Calculations on Zn5HgS5Se (P3m1) with RS-DDH yield a calculated minimum direct band gap of 2.121 eV.
Calculations on Zn2CaCs2Te4 (C2/m) with HSE yield a calculated minimum direct band gap of 2.228 eV.
Calculations on RuSbP (Pmn21) with GGA-PBEsol (remark: doubtful: the gap is so narrow that the bands may be crossed or inverted) yield a calculated minimum direct band gap of 0.793 eV.
Calculations on MoCl6 (P-31m) with HSE06+D3(BJ) yield a calculated minimum direct band gap of 1.819 eV.
Calculations on AgLi2LaBi2 (P-3m1) (on the lattice of NaLi2LaBi2) with HSE yield a calculated minimum direct band gap of 0.886 eV.
Calculations on TaAg2PO6 (C2/m) with HSE yield a calculated minimum direct band gap of 4.041 eV.
With HSE06+D3, we obtain for C14H12O8S4 (P-1) (-1% equibiaxial strain in (001)) a calculated minimum direct band gap of 1.677 eV.
With BEEF-vdW, we obtain for Cu2GeSSe2 (Cmc21) (remark: doubtful: the gap is so narrow that the bands may be crossed or inverted) a calculated minimum direct band gap of 0.086 eV.
With MS1, we obtain for CTe2 (Pbcn) (at 1 GPa) a calculated minimum direct band gap of 0.709 eV.
Calculations on C4HN5 (P21/c) (ε_[100] = +0.5%, uniaxial) with GW (G0W0 from PBEsol) yield a calculated minimum direct band gap of 6.609 eV.
With HSE06+D3(BJ), we obtain for BaP2O4H4 (Ccce) (+1% [001] uniaxial strain, lateral dimensions fixed) a calculated minimum direct band gap of 6.721 eV and a hole effective mass (harmonic mean over directions) of 1.622 mₑ.
With HSEsol, we obtain for rutile SnO2 (P42/mnm) a calculated minimum direct band gap of 2.627 eV. In experiments on SnO2 (P42/mnm), the band gap is 3.6 eV (n-type).
With HSE, we obtain for Al4B2N4AsP (Cm) a calculated minimum direct band gap of 1.917 eV and a hole effective mass (harmonic mean over directions) of 0.403 mₑ.
With GGA-PBEsol, we obtain for TiHfCa2O6 (I4/m) a calculated minimum direct band gap of 2.951 eV.
With B1WC, we obtain for SbGaF6 (R-3) a calculated minimum direct band gap of 5.403 eV.
With HISS, we obtain for IrOBr (Pmmn) a calculated minimum direct band gap of 2.928 eV.